V2W (space group I4/mmm), Ti substituting for V, 1 in 18
functional: DFT (PBEsol)
substitution energy: 0.28 eV

Cu1 Pt7 (space group Fm-3m), substitutional In on the Cu site (InCu), substituted fraction x = 1/4
functional: HSE06 hybrid DFT
remark: doubtful
substitution energy: -1.36 eV

Ge1 Te2 Y3 (space group C2/m), substitutional Sc on the Y site (ScY) (site 2 of 2), substituted fraction x = 1/18
functional: rev-vdW-DF2
remark: doubtful: it includes the strain energy of another functional's geometry
substitution energy: 0.51 eV

GaAl2AsSb2 (space group P3m1), Sn substituting for Al (site 1 of 4), 1 in 16
functional: HSE06 hybrid DFT
remark: doubtful: it includes the strain energy of another functional's geometry
substitution energy: 1.33 eV

ordered Sr0.5Ca0.5SnTe2 (space group P2/m), substitutional Ga on the Sn site (GaSn) (site 1 of 2), substituted fraction x = 1/8
functional: r2SCAN meta-GGA
substitution energy: 0.76 eV

ordered Hf0.5Ti0.5Ge0.25Si1.75 (space group C2), substitutional As on the Ge site (AsGe), substituted fraction x = 1/4
functional: rev-vdW-DF2
remark: doubtful: it includes the strain energy of another functional's geometry
substitution energy: -0.35 eV

Pt3 Ru1 Y4 (space group P4/mmm), substitutional La on the Y site (LaY) (14-fold site), substituted fraction x = 1/16
functional: rMS-RPBEl
remark: doubtful: it includes the strain energy of another functional's geometry
substitution energy: 0.48 eV

ordered In0.25Ga0.75As0.625Sb0.375 (space group P3m1), substitutional Sn on the Sb site (SnSb) (next to 1 Ga and 3 In), substituted fraction x = 1/9
functional: r2SCAN meta-GGA
substitution energy: 0.54 eV